Computed values

Calculations on tetragonal AgYTe2 (P-42_1m, tetragonal) with a fit to the RPA's screening (on r2SCAN's bands) yield a range-separation parameter μ of 1.23 Å⁻¹.